Computed values

Compound	Space group	Theory	Result
W3Bi2O12	P6_3	r2SCAN+U+rVV10	K0 66 GPa
ThSiS4(110) surface	I4_1/a	DFT-PBEsol	surface energy 0.42 J/m^2